crystal; system; method; remark; result
bare silicon (001) wafer surface, 2×1 reconstructed; reaction H2O(g) → OH* + H* (dissociative adsorption) at the two atoms of one dimer (bare Ge and bare Ge), A = 2.36 nm² per surface cell; transition-state theory on r2SCAN+rVV10; "this method missed its lab check on barriers; the adsorbed state is at another site"; "log10[k(400 °C)/s⁻¹], starting from the adsorbed state 5.8; log10[k(600 °C)/s⁻¹], starting from the adsorbed state 7.4; log10[k(800 °C)/s⁻¹], starting from the adsorbed state 8.3; log10[k(1000 °C)/s⁻¹], starting from the adsorbed state 9.0"
otherwise H-covered Si(110); reaction SiH3CH3(g) → SiH2CH3* + H* (dissociative adsorption) at two bonded surface atoms (bare Si and bare Si), 1.25 nm² cell; transition-state theory on HSE06-D3(BJ)//r2SCAN+rVV10 with a ωB97M-V cluster correction; r2SCAN+rVV10 missed its lab check on barriers; "log10[k(800 °C)/s⁻¹], starting from the adsorbed state 10.0; log10[k(1000 °C)/s⁻¹], starting from the adsorbed state 10.3"
α-cristobalite SiO2(101) with 4.9 single silanols per nm²; reaction O-H* + Hf(MeCp)2Me(OMe) → O-Hf(MeCp)2(OMe)* + CH4 (first ligand exchange), 1.63 nm² cell; transition-state theory on rev-vdW-DF2//r2SCAN+rVV10; "r2SCAN+rVV10 missed its lab check on barriers; a higher saddle may lie on the way"; "log10[k(100 °C)/s⁻¹], starting from the adsorbed state 1.5; log10[k(200 °C)/s⁻¹], starting from the adsorbed state 3.9; log10[k(300 °C)/s⁻¹], starting from the adsorbed state 5.4; log10[k(400 °C)/s⁻¹], starting from the adsorbed state 6.5"
H-covered 4H-SiC(000-1) with bilayer steps; reaction H* + H* → H2(g) (recombinative desorption) at an atom of a step's edge and a top atom bonded to it (Si-H and C-H), 2.62 nm² cell; transition-state theory on ωB97M-V//r2SCAN+rVV10; r2SCAN+rVV10 missed its lab check on barriers; "log k (base 10, s⁻¹), 1100 °C 0.6; log k (base 10, s⁻¹), 1350 °C 2.7; log k (base 10, s⁻¹), 1600 °C 4.1"